Sr2AlVO5 (Ima2) | r2SCAN+U | ΔE to next VB (same spin): 0.02 eV
RbCeSnSe3 (P21/m, #11) | r2SCAN+rVV10 | ΔE to next VB (same spin): 0.00 eV | E_VBM − E_VBM(opposite spin): 0.82 eV